Simulation summary

1. the intermediate in the aqueous cleavage of the Hf-N bond of Hf(OH)3-NHHf(OH)3 (a cluster model of the oxidised surface of a nitride of Hf) by H3PO4, 3 further explicit waters, etchant at 1 mol/L, a path on which the metal first binds the new group; at this point: with the bond whole and a new group other than water on the metal: B3LYP-D4/C-PCM Hf-N distance (bond to the leaving group) 2.269 Å
2. first intermediate in the aqueous cleavage of the Hf-N bond of Hf(NH2)3-NHHf(NH2)3 (a cluster model of a nitrogen-rich nitride of Hf) by H3PO4, 3 further explicit waters, etchant at 1 mol/L, a path on which the metal first binds the new group; at this point: with the bond whole and a new group other than water on the metal: B3LYP-D4/C-PCM Hf-N distance (bond to the leaving group) 2.062 Å